[CCSD(T)//ωB97X-D3(BJ)] gas-phase ion-pair formation e⁻ + Au(PMe3) → Au⁻ + PMe3⁺ + e⁻ (remark: not checked against measurements): Eth (thermochemical, 0 K) = 6.96 eV
[PBE0-D3(BJ)//ωB97X-D3(BJ)] Zn(OCH2CF3) + Cl⁻ channel of DEA to gaseous ZnCl(OCH2CF3) (remark: not checked against measurements): Eth (thermochemical, 0 K) = 0.86 eV
[CCSD(T)//ωB97X-D3(BJ)] gas-phase dissociative attachment (e + CrO2(NH2)2 → NH2⁻ + CrO2(NH2)) (remark: not checked against measurements; some of this molecule's thresholds have a large triples correction; a structure keeps a stray imaginary mode; spin-contaminated): Eth (thermochemical, 0 K) = 2.28 eV
[ωB97M-V//ωB97X-D3(BJ)] the gas-phase ion-pair formation e⁻ + CFCl2Br → CCl2Br⁺ + F⁻ + e⁻ (remark: not checked against measurements): Eth (thermochemical, 0 K) = 9.09 eV